Calculated properties

| compound | space group | theory | highest infrared-active longitudinal optical mode frequency [cm⁻¹] |
|---|---|---|---|
| tetragonal potassium manganese chloride | P4/mbm | r²SCAN+U and HSE06 | 292 |
| orthorhombic La2ZrO5 | Pnma | r²SCAN | 666 |
| orthorhombic BaAuSF | Cmme | r²SCAN | 331 |
| orthorhombic KNaReH9 | Pnma | r²SCAN | 2095 |